[r²SCAN] V7S8 [#2], neutral vanadium vacancy, Wyckoff position 1a at (0, 0, 0), V-rich limit: defect formation energy = 1.70 eV
[r²SCAN] Hf2InC MAX phase [P63/mmc], neutral In vacancy, In-rich: defect formation energy = 3.03 eV
[r²SCAN] LiPbP3O9 [P-1], neutral Pb vacancy, Pb-rich: defect formation energy = 7.14 eV
[r²SCAN] OsSbSe [#14], neutral selenium vacancy, Se-rich regime: defect formation energy = 4.72 eV
[r²SCAN] Zn3BeS4 [#121], neutral beryllium vacancy, Be-rich regime: defect formation energy = 5.11 eV
[r²SCAN] inverse spinel Zn2SnO4 [Imma], neutral O vacancy, site 8h at 0 0.02 0.23, O-rich: defect formation energy = 4.19 eV
[r²SCAN] BaLaGaO4 [#19], neutral gallium vacancy, Ga-rich regime: defect formation energy = 7.78 eV
[r²SCAN] Heusler Co2FeGa, neutral iron vacancy, Fe-rich regime (remark: ends as Co on Fe's site beside a vacancy of Co): defect formation energy = 1.75 eV
[r²SCAN] LiCaP3O9 [#2], neutral lithium vacancy, Li-rich regime: defect formation energy = 6.56 eV
[r²SCAN] Ni2In-type Zr2Al, neutral zirconium vacancy, Wyckoff position 2a at (0, 0, 0), Zr-rich limit: defect formation energy = 2.20 eV
[r²SCAN] BaAgSF [#129], neutral barium vacancy, Ba-rich regime: defect formation energy = 7.31 eV
[r²SCAN] Mg2Ti3O8 [P63mc], neutral O vacancy, site 6c at 0.16 0.84 0.27, O-rich: defect formation energy = 5.41 eV